DFT results

At the r2SCAN level, an In atom (bonded to 5 O at 1.99 to 2.40 Å) in amorphous In-Ga-Zn oxide (In:Ga:Zn = 4:1:1) (defect-free, quenched sample 2) (remark: such values missed their lab check, which had only other elements; a learned potential made the glass) shows an indium-115 quadrupolar coupling C_Q of 369 MHz and an electric-field-gradient (EFG) asymmetry η of 0.30.
According to LAK on r²SCAN geometries, an In atom (with a share of the trapped electrons; neighbours O at 2.12, 2.20, 2.30 and 2.44 Å; nearest metal Zn at 2.60 Å; 1.69 Å from the defect) at an O vacancy (charge 0; the missing O was bonded to 1 In, 1 Ga and 1 Zn; nearest metals Zn at 1.7 Å, In at 1.7 Å, Ga at 2.8 Å, In at 3.1 Å and Ga at 3.3 Å) in low-density a-InGaZnO4 model with ρ = 5.24 g·cm⁻³ (remark: such values missed their lab check, which had only other elements; a learned potential made the glass; the sign means little, as η is near 1) has an indium-115 quadrupolar coupling C_Q of 287 MHz and an electric-field-gradient (EFG) asymmetry η of 0.92.
At the HSE06 on r²SCAN geometries level, an In atom (bonded to 5 O; to 6 O without the defect; 2.99 Å from the defect) at interstitial H (charge -1; as a hydroxyl; nearest metals In at 2.6 Å, In at 2.7 Å, In at 2.8 Å, In at 2.9 Å and In at 3.0 Å) in In2O3 in the amorphous state (remark: such values missed their lab check, which had only other elements; a learned potential made the glass; metals trap two of the electrons, and in HSE06 such forms are almost never as stable as charge +1; includes a lasting rearrangement of the glass) shows an indium-115 quadrupolar coupling C_Q of 194 MHz.
At the HSE06 on r²SCAN geometries level, an In atom (bonded to 5 O; 3.66 Å from the defect) at an O vacancy holding one H (charge -1; as H on metal; the missing O was bonded to 1 In and 2 Ga; nearest metals Ga at 1.8 Å, In at 2.0 Å, Ga at 2.7 Å, Ga at 3.0 Å and Ga at 3.5 Å) in a-In-Ga-O (cation ratio In:Ga = 3:1) (remark: such values missed their lab check, which had only other elements; a learned potential made the glass; it may ionize in a larger cell; metals trap two of the electrons, and in HSE06 such forms are almost never as stable as charge +1) shows an indium-115 quadrupolar coupling C_Q of 236 MHz.
At the r2SCAN level, an In atom (bonded to 6 O; 2.61 Å from the defect) at interstitial H (charge +1; as a hydroxyl; nearest metals In at 2.6 Å, Ga at 2.6 Å, In at 2.6 Å, Ga at 2.6 Å and In at 2.9 Å) in amorphous phase of In-Ga-Zn-O with 2:1:1 cation stoichiometry (remark: such values missed their lab check, which had only other elements; a learned potential made the glass; includes a lasting rearrangement of the glass) shows an indium-115 quadrupolar coupling C_Q of -108 MHz and an electric-field-gradient (EFG) asymmetry η of 0.76.
According to r2SCAN, an In atom (bonded to 5 O at 2.07 to 2.26 Å) in amorphous phase of In-Ga-Zn-O with 3:1:1 cation stoichiometry (sample 4, generated by quenching, no defect introduced) (remark: such values missed their lab check, which had only other elements; a learned potential made the glass) has an indium-115 quadrupolar coupling C_Q of -146 MHz and an electric-field-gradient (EFG) asymmetry η of 0.67.
At the r2SCAN level, an In atom (bonded to 6 O; 3.84 Å from the defect) at an O vacancy holding one H (charge -1; as H on metal; the missing O was bonded to 4 In; nearest metals In at 2.2 Å, In at 2.2 Å, In at 2.2 Å, In at 2.3 Å and In at 3.6 Å) in amorphous phase of In-Ga-Zn-O with 10:1:1 cation stoichiometry (remark: such values missed their lab check, which had only other elements; a learned potential made the glass; it may ionize in a larger cell; metals trap two of the electrons, and in HSE06 such forms are almost never as stable as charge +1) shows an indium-115 quadrupolar coupling C_Q of 157 MHz and an electric-field-gradient (EFG) asymmetry η of 0.68.
At the r2SCAN level, an In atom (bonded to 5 O; 3.62 Å from the defect) at an O vacancy (charge +2; the missing O was bonded to 1 In and 2 Zn; nearest metals In at 2.4 Å, Zn at 2.4 Å, Zn at 2.7 Å, In at 3.6 Å and In at 3.7 Å) in a-In-Zn-O (cation ratio In:Zn = 5:1) (remark: such values missed their lab check, which had only other elements; a learned potential made the glass) shows an indium-115 quadrupolar coupling C_Q of -62 MHz and an electric-field-gradient (EFG) asymmetry η of 0.83.
According to HSE06 on r²SCAN geometries, an In atom (bonded to 6 O; 2.88 Å from the defect) at interstitial H (charge +1; as a hydroxyl; nearest metals Zn at 2.4 Å, Zn at 2.6 Å, In at 2.7 Å, In at 2.9 Å and Zn at 3.0 Å) in amorphous phase of In-Ga-Zn-O with 5:1:6 cation stoichiometry (remark: such values missed their lab check, which had only other elements; a learned potential made the glass) has an indium-115 quadrupolar coupling C_Q of 196 MHz.
At the r²SCAN with semicore states level, an In atom (bonded to 5 O at 2.06 to 2.23 Å) in amorphous phase of In-Ga-Zn-O with 2:2:1 cation stoichiometry (sample 4, generated by quenching, no defect introduced) (remark: such values missed their lab check, which had only other elements; a learned potential made the glass; the sign means little, as η is near 1) shows an indium-115 quadrupolar coupling C_Q of 169 MHz.
According to HSE06 on r²SCAN geometries, an In atom (bonded to 5 O; to 6 O without the defect; 2.46 Å from the defect) at an O vacancy (charge +2; the missing O was bonded to 4 In; nearest metals In at 2.3 Å, In at 2.3 Å, In at 2.3 Å, In at 2.5 Å and In at 3.3 Å) in a-In-Zn-O (cation ratio In:Zn = 1:1) (remark: such values missed their lab check, which had only other elements; a learned potential made the glass; the structure isn't a minimum in HSE06; includes a lasting rearrangement of the glass) has an indium-115 quadrupolar coupling C_Q of -226 MHz.
According to LAK on r²SCAN geometries, an In atom (bonded to 6 O; 3.09 Å from the defect) at interstitial H (charge -1; as H on metal; nearest metals Zn at 1.7 Å, In at 1.8 Å, In at 2.4 Å, In at 3.1 Å and Zn at 3.6 Å) in amorphous phase of In-Ga-Zn-O with 2:1:2 cation stoichiometry (remark: such values missed their lab check, which had only other elements; a learned potential made the glass; usually not the lowest form at this charge; the sign means little, as η is near 1) has an indium-115 quadrupolar coupling C_Q of 94 MHz.
At the r²SCAN with semicore states level, an In atom (bonded to 5 O at 2.09 to 2.26 Å) in a-In-Zn-O (cation ratio In:Zn = 1:5) (sample 2, generated by quenching, no defect introduced) (remark: such values missed their lab check, which had only other elements; a learned potential made the glass; the sign means little, as η is near 1) shows an indium-115 quadrupolar coupling C_Q of 188 MHz.
According to HSE06 on r²SCAN geometries, an In atom (with a share of the trapped electrons; neighbours O at 2.09, 2.12 and 2.24 Å; nearest metal In at 2.98 Å; 1.62 Å from the defect) at an O vacancy (charge 0; the missing O was bonded to 2 In, 1 Ga and 1 Zn; nearest metals In at 1.6 Å, In at 2.0 Å, Zn at 2.5 Å, Ga at 2.8 Å and Zn at 3.6 Å) in amorphous In-Ga-Zn oxide (In:Ga:Zn = 5:1:3) (remark: such values missed their lab check, which had only other elements; a learned potential made the glass) has an indium-115 quadrupolar coupling C_Q of 248 MHz and an electric-field-gradient (EFG) asymmetry η of 0.79.
According to HSE06 on r²SCAN geometries, an In atom (bonded to 6 O; 2.68 Å from the defect) at interstitial H (charge +1; as a hydroxyl; nearest metals Ga at 2.4 Å, In at 2.6 Å, In at 2.7 Å, In at 2.9 Å and In at 3.0 Å) in amorphous phase of In-Ga-Zn-O with 1:2:1 cation stoichiometry (remark: such values missed their lab check, which had only other elements; a learned potential made the glass) has an indium-115 quadrupolar coupling C_Q of -139 MHz.
At the r2SCAN level, an In atom (bonded to 6 O; 3.64 Å from the defect) at interstitial H (charge -1; as a hydroxyl; nearest metals Zn at 2.2 Å, Zn at 2.3 Å, In at 2.5 Å, In at 2.6 Å and In at 2.6 Å) in amorphous In-Zn oxide (In:Zn = 1:3) (remark: such values missed their lab check, which had only other elements; a learned potential made the glass; it may ionize in a larger cell; metals trap two of the electrons, and in HSE06 such forms are almost never as stable as charge +1; includes a lasting rearrangement of the glass) shows an indium-115 quadrupolar coupling C_Q of -73 MHz and an electric-field-gradient (EFG) asymmetry η of 0.58.
At the r2SCAN level, an In atom (bonded to 6 O at 2.10 to 2.36 Å) in amorphous phase of In-Ga-Zn-O with 3:1:2 cation stoichiometry (sample 6, generated by quenching, no defect introduced) (remark: such values missed their lab check, which had only other elements; a learned potential made the glass) shows an indium-115 quadrupolar coupling C_Q of -105 MHz and an electric-field-gradient (EFG) asymmetry η of 0.45.
According to HSE06 on r²SCAN geometries, an In atom (bonded to 6 O; to 5 O without the defect; 3.82 Å from the defect) at interstitial H (charge -1; as H on metal; nearest metals In at 1.9 Å, In at 2.0 Å, Ga at 2.6 Å, In at 2.9 Å and Ga at 3.4 Å) in a-In-Ga-O (cation ratio In:Ga = 1:1) (remark: such values missed their lab check, which had only other elements; a learned potential made the glass; usually not the lowest form at this charge; includes a lasting rearrangement of the glass) has an indium-115 quadrupolar coupling C_Q of -305 MHz.